DFT results

According to r2SCAN + T-matrix and Boltzmann transport, C on O's site in β-Ga2O3 in C2/m (threefold (two tetrahedral Ga neighbors) O site, charge -1, 1 unpaired electron, no free-carrier scattering, averaged over directions) (remark: this method missed its lab check on dopants that give free carriers; the defect's scattering is probably a little low; leaves out scattering by the defect's spin or reorientation) has a threshold defect concentration (10% decrease in lattice thermal conductivity κ_lat, 300 K) of 2e+20 cm^-3.
According to LDA, sodium- and boron-codoped wurtzite ZnO, with 16.7% and 16.7% of cation sites occupied, respectively (stress-free, one quasi-random Zn32Na8B8O48 cell) (remark: the same calculation in r2SCAN+rVV10 missed its lab check) has an optical dielectric constant normal to the c-axis of 4.01 and an out-of-plane optical dielectric constant (parallel to c) of 4.11.